First-principles data

compound  symmetry  case  functional  remark  hole mobility from full matrix elements [cm²/(V s)]
wurtsalt ZnZrN₂  -  -  full matrix elements in PBEsol, on HSE06's bands  -  110
zinc indium tin phosphide ZnIn₂SnP₄  I-42m, No. 121  -  full matrix elements in PBEsol, on HSE06's bands  -  250
chalcopyrite zinc germanium phosphide  -  carriers: holes  full matrix elements in PBEsol, on HSE06's bands  -  480
Mg₂SnSiN₄  I-42m, No. 121  -  full matrix elements in PBEsol, on HSE06's bands  -  23
silver cadmium indium sulfide AgCd₂InS₄  I-42m, No. 121  -  full matrix elements in PBEsol, on HSE06's bands  -  39
GeS₂ (germanium disulfide)  P4₂/nmc, No. 137  -  full matrix elements in PBEsol, on HSE06's bands  -  11
HgBeS2  I-42d  -  full matrix elements in PBEsol, on HSE06's bands  -  24
chalcopyrite BeSnAs₂  -  -  full matrix elements in PBEsol, on HSE06's bands  -  710
palladium tin sulfide PdSnS  P2₁3, No. 198  -  full matrix elements in PBEsol, on HSE06's bands  not converged  310
AgAl3Sb2Te2  P-4m2  -  full matrix elements in PBEsol, on HSE06's bands  -  360
TiO2-II  Pbcn  -  full matrix elements in PBEsol, on HSE06's bands  not converged  46
NaAsS₂  P2₁/c, No. 14  -  full matrix elements in PBEsol, on HSE06's bands  -  17